Q: What does r2SCAN+U+rVV10 give for orthorhombic BaMn₂O₄ (Ama2)?
A: The site magnetic moment (max.) is 3.22 μB, the net magnetization is 0.00 T and the energy of the lowest non-ferromagnetic order relative to the ferromagnetic state is -40 meV per magnetic atom.

Task: estimate the r2SCAN+rVV10 result for cubic ScCrN₂ (Fd-3m).
Answer: site magnetic moment (max.) 2.30 μB, net magnetization 0.00 T and energy of the lowest non-ferromagnetic order relative to the ferromagnetic state -153.7 meV per magnetic atom

Task: estimate the r2SCAN+U result for orthorhombic Mn₄Pd₉O₂₆ (Pnnm).
Answer: site magnetic moment (max.) 2.55 μB, net magnetization 0.00 T and energy of the lowest non-ferromagnetic order relative to the ferromagnetic state -2 meV per magnetic atom

Q: What does r2SCAN meta-GGA give for trigonal TiCrAs₂ (P-3m1)?
A: The site magnetic moment (max.) is 2.89 μB, the net magnetization is 0.00 T, the modulus of the electron spin polarization P(EF) is 0.0 % and the energy of the lowest non-ferromagnetic order relative to the ferromagnetic state is -35 meV per magnetic atom.

Task: estimate the r2SCAN+U result for monoclinic CuNi₂O₃ (C2/m).
Answer: site magnetic moment (max.) 1.64 μB and net magnetization 0.00 T

Task: estimate the r2SCAN+rVV10 result for CuAlCr2Se4 (I-4).
Answer: site magnetic moment (max.) 3.54 μB, net magnetization 0.51 T, modulus of the electron spin polarization P(EF) 100 % and energy of the lowest non-ferromagnetic order relative to the ferromagnetic state 34 meV per magnetic atom

Task: estimate the r2SCAN+rVV10 result for KFeTe2 (I-42d).
Answer: site magnetic moment (max.) 3.43 μB, net magnetization 0.00 T and energy of the lowest non-ferromagnetic order relative to the ferromagnetic state -301 meV per magnetic atom

Q: What does r2SCAN meta-GGA give for rhombohedral YbCo₃ (R-3m)?
A: The site magnetic moment (max.) is 1.93 μB, the net magnetization is 0.98 T, the modulus of the electron spin polarization P(EF) is 71 % and the energy of the lowest non-ferromagnetic order relative to the ferromagnetic state is 84 meV per magnetic atom.